DFT results

Compound & System & Method & Remark & Thermodynamic energy threshold E$_{thr}$ at 0 K [eV] \\
\hline
the gas-phase ion-pair formation e⁻ + Rh(NH2)2 → Rh(NH2)⁺ + NH2⁻ + e⁻ & - & CCSD(T)//ωB97X-D3(BJ) & not checked against measurements & 9.80 \\
the gas-phase ion-pair formation e⁻ + BH(OH) → B(OH)⁺ + H⁻ + e⁻ & - & r2SCAN-D4//ωB97X-D3(BJ) & not checked against measurements & 11.30 \\
gas-phase dissociative electron attachment e⁻ + InMe2(dmp) → InMe2⁻ + dmp & dmp: 3-dimethylaminopropyl & r2SCAN-D4//ωB97X-D3(BJ) & not checked against measurements & 1.77 \\
electron-induced dipolar dissociation of gaseous SbOF into F⁻ and SbO⁺ & - & r2SCAN-D4//ωB97X-D3(BJ) & not checked against measurements & 9.62 \\